Computed values

compound, space group, functional, result
K₃Sb₂(NO₃)₂F₇, "C2/m, no. 12", r²SCAN, slope of E_g versus pressure 20.0 meV/GPa; theoretical band-gap deformation potential dE_g/d ln V -0.52 eV; theoretical rate of change of the minimum vertical gap with the natural logarithm of volume -0.09 eV; bulk modulus 25.8 GPa
As₂Se₂Cl, "P1̄, no. 2", r²SCAN+rVV10, ΔE_hull 63 meV per atom; cohesive energy of the solid 2.84 eV per atom; mass per unit volume 3.91 g/cm^3
AcTeI, Pmmn, r²SCAN+rVV10 shifted to the HSE06 gap, a-axis refractive index at 589 nm 2.43; index of refraction for b-polarized light (589 nm) 2.58; refractive index for 589 nm light polarised parallel to the c-axis 2.35
Li4Fe2SiO7, P-1, r²SCAN+U, ΔE_hull 68 meV per atom; mass per unit volume 3.95 g/cm^3
C₁₀H₂I₂O₂S₂, "P2₁/c, no. 14", r²SCAN, r2SCAN band gap before spin-orbit correction 1.08 eV
CsMnO2, C2/c, r²SCAN+U shifted to the HSE06 gap, long-wavelength limit of the optical refractive index n_∞ 1.75; high-frequency dielectric constant ε_∞ 3.07; index of refraction at 589 nm 1.80; long-wavelength Δn 0.253; double refraction for 589 nm light 0.291; ν_d 23
AcAs, "Fm3̄m, no. 225", HSE06, theoretical min. direct gap 0.70 eV; theoretical E_g^SOC 0.26 eV; theoretical spin-orbit-corrected direct band-gap energy 0.39 eV
ZnSeO₄, "Cmcm, no. 63", r²SCAN, mean Bader atomic volume of zinc 8.8 Å^3; mean Bader atomic volume of selenium 8.2 Å^3; mean Bader atomic volume of oxygen 14.0 Å^3
Li₂CeS₃, "C2/m, no. 12", r²SCAN, electron effective mass m_e* along the b direction 49 mₑ; a-axis electron effective mass 50 mₑ
KF, Pm-3m, r²SCAN, elastic tensor component C11 105 GPa; elastic tensor component C12 11.5 GPa; elastic tensor component C44 12.3 GPa
Ti₃TeO₈, "P1, no. 1", r²SCAN, mean Bader atomic volume of titanium 8.6 Å^3; mean Bader atomic volume of tellurium 19.9 Å^3; mean Bader atomic volume of oxygen 19.5 Å^3
KLiMnSe₂, "I4̄m2, no. 119", r²SCAN, net spin moment 0.00 μB/atom
PtCu4, I4/m, r²SCAN, average interband ε₂ between 800 and 2500 nm 27
YMg₄Pd₂, "P4₂/mnm, no. 136", r²SCAN, V/N 20.4 Å³/atom
Mg₅Zr, "C2/m, no. 12", r²SCAN, C_abs/V of a small sphere in water (400–700 nm) 11 μm²/μm³; C_abs/V of a small sphere in water (700–1350 nm) 3.9 μm²/μm³
PaMnH6, R-3m, r²SCAN, elastic tensor component C11 294 GPa; elastic tensor component C12 77.8 GPa; elastic tensor component C13 63.9 GPa; elastic tensor component C33 180 GPa; elastic tensor component C44 49.4 GPa; elastic tensor component C14 25.5 GPa
Cu₃PdBr₈, "C2/m, no. 12", r²SCAN+U+rVV10, Weiss constant θ -100 K
Sr₆AsN₂Cl₃, "C2/m, no. 12", r²SCAN+rVV10, effective mass of electrons 0.59 mₑ
CaGd₂O₄, "Pnma, no. 62", HSE06, theoretical bandgap 5.00 eV
RbGaO₂, "I4̄2d, no. 122", r²SCAN, closest Ga–O contact distance 1.85 Å; closest Rb–O contact distance 2.86 Å
Pd3Au2Ga, Cmmm, r²SCAN, theoretical bandgap 0.00 eV
Ba₈PtGa₂, "C2/m, no. 12", r²SCAN+rVV10, elastic tensor component C11 16.6 GPa; elastic tensor component C12 10.3 GPa; elastic tensor component C13 7.8 GPa; elastic tensor component C22 23.5 GPa; elastic tensor component C23 9.9 GPa; elastic tensor component C33 16.3 GPa
Mg₂ZrNb₃N₆, "C2/m, no. 12", r²SCAN, ε_2^inter(3 eV) 10; ε_2^inter(5 eV) 3.6
RuTa4S8, P63/mmc, r²SCAN, average Bader charge of Ru 0.68 e; average Bader charge of Ta 1.70 e; average Bader charge of S -0.94 e